Calculated properties

Within DFT-r2SCAN, substitutional S complexed with substitutional As in Ge (germanium) (at the measured lattice, charge +1) is found to have an average Bader charge of 3 Ge atoms 2.9 Å from the defect center of 0.27 e, an average Bader charge of 3 Ge atoms 3.4 Å from the defect center of 0.11 e, an average Bader charge of 5 Ge atoms 4.0 Å from the defect center of 0.00 e, an average Bader charge of 5 Ge atoms 4.3 Å from the defect center of 0.01 e and an average Bader charge of 3 Ge atoms 4.8 Å from the defect center of 0.02 e.